Simulation summary

| crystal | space group | system | theory | formation energy with Fermi level in mid gap [eV] |
|---|---|---|---|---|
| α-yttrium fluorosulfide | - | Br dopant on a S site, at the defect's most favorable μ limit | r²SCAN with HSE06 band edges | -0.79 |
| monoclinic SrGa2Si2O8 | No. 15 | Ga-on-Sr antisite, at the defect's most favorable μ limit | r²SCAN with HSE06 band edges | 2.47 |